First-principles data

* bare W(110) against amorphous HfO2 having 6.7 F·nm⁻², initial uptake of tetrakis(dimethylamido)hafnium with no inhibitor, precursor partial pressure 10 Pa: transition-state theory on optB88-vdW//r²SCAN+rVV10 (no better than guessing on published processes) (remark: r2SCAN+rVV10 missed its lab check on sticking probabilities; first steps on ideal surfaces, not a film's selectivity; one patch of a glass that a learned potential made; the slab has a lower form; this approach missed its lab check on selectivity; uptake on W(110) may be too high; uptake on fluorinated HfO2 may be too high) log10 of the uptake rate on W(110) over that on fluorinated HfO2 (150 °C) 0.0, log10 of the uptake rate on W(110) over that on fluorinated HfO2 (250 °C) 0.0, log10 of the uptake rate on W(110) over that on fluorinated HfO2 (350 °C) 0.1